When Ni2Mn3Ti(PO4)6 (P1) is calculated with r2SCAN+U, the elastic modulus c24 is -0.9 GPa, the elastic modulus c25 is 16.8 GPa, the elastic modulus c26 is -0.2 GPa, the elastic modulus c34 is -0.7 GPa, the elastic modulus c35 is 12.3 GPa and the elastic modulus c36 is -2.4 GPa.
When CdZnGe2As4 (I-4) is calculated with DFT-r2SCAN, the elastic modulus c16 is -0.1 GPa.
We ran DFT-r2SCAN on Y₄CPS₂ (P2/m) and found that its elastic modulus c46 is 17.9 GPa.
We ran r2SCAN+rVV10 on Sc₅PTe₅ (C2/m) and found that its elastic modulus c11 is 122 GPa, its elastic modulus c12 is 22.3 GPa, its elastic modulus c13 is 36.6 GPa, its elastic modulus c22 is 152 GPa, its elastic modulus c23 is 24.1 GPa and its elastic modulus c33 is 119 GPa.
When ZnGa₈Al₂ (C2/m) is calculated with DFT-r2SCAN, the elastic modulus c11 is 76.1 GPa, the elastic modulus c12 is 53.6 GPa, the elastic modulus c13 is 54.8 GPa, the elastic modulus c22 is 70.5 GPa, the elastic modulus c23 is 53.4 GPa and the elastic modulus c33 is 90.6 GPa.
We ran DFT-r2SCAN on VRh₂Pd (P4/mmm) and found that its elastic modulus c11 is 359 GPa, its elastic modulus c12 is 170 GPa, its elastic modulus c13 is 181 GPa, its elastic modulus c33 is 360 GPa, its elastic modulus c44 is 159 GPa and its elastic modulus c66 is 162 GPa.
We ran r2SCAN+U on brandtite (Ca₂Mn(AsO₄)₂·2H₂O) and found that its elastic modulus c11 is 140 GPa, its elastic modulus c12 is 60.1 GPa, its elastic modulus c13 is 61.7 GPa, its elastic modulus c22 is 135 GPa, its elastic modulus c23 is 33.9 GPa and its elastic modulus c33 is 117 GPa.
When Al2(HPO3)3·4H2O (P21) is calculated with DFT-r2SCAN, the elastic modulus c46 is 6.1 GPa.
We ran DFT-r2SCAN on Sr2PtHfO6 (Fm-3m) and found that its elastic modulus c11 is 394 GPa, its elastic modulus c12 is 80.9 GPa and its elastic modulus c44 is 69.7 GPa.
We ran DFT-r2SCAN on Nd3Os4Ge13 (Pm-3n) and found that its elastic modulus c11 is 218 GPa, its elastic modulus c12 is 77.6 GPa and its elastic modulus c44 is 67.3 GPa.
We ran DFT-r2SCAN on Ba₂Zn₂GeSi (P6̄m2) and found that its elastic modulus c11 is 100 GPa, its elastic modulus c12 is 20.8 GPa, its elastic modulus c13 is 25.9 GPa, its elastic modulus c33 is 78.2 GPa and its elastic modulus c44 is 31.3 GPa.
We ran r2SCAN+rVV10 on Ta₂PtSe₄S₂ (C2/m) and found that its elastic modulus c11 is 43.1 GPa, its elastic modulus c12 is 11.0 GPa, its elastic modulus c13 is 21.0 GPa, its elastic modulus c22 is 171 GPa, its elastic modulus c23 is 30.4 GPa and its elastic modulus c33 is 166 GPa.
When CaZnGa (C2/m) is calculated with DFT-r2SCAN, the elastic modulus c46 is 11.0 GPa.
When La₅W₂O₁₂ (C2/m) is calculated with r2SCAN+U, the elastic modulus c44 is 46.9 GPa, the elastic modulus c55 is 62.3 GPa, the elastic modulus c66 is 52.5 GPa, the elastic modulus c15 is 4.1 GPa, the elastic modulus c25 is 2.7 GPa and the elastic modulus c35 is -0.3 GPa.
When Hf₆Al₆N (Fd3̄m) is calculated with DFT-r2SCAN, the elastic modulus c11 is 282 GPa, the elastic modulus c12 is 63.9 GPa and the elastic modulus c44 is 88.7 GPa.
When Ba₂Sn (Pnma) is calculated with DFT-r2SCAN, the elastic modulus c44 is 10.0 GPa, the elastic modulus c55 is 13.0 GPa and the elastic modulus c66 is 17.3 GPa.